DFT results

1. insoluble anhydrite (calcium sulfate), Y substitutional on Ca (Y(Ca)), 1 in every 8 substituted: r2SCAN meta-GGA substitution energy E_sub 2.44 eV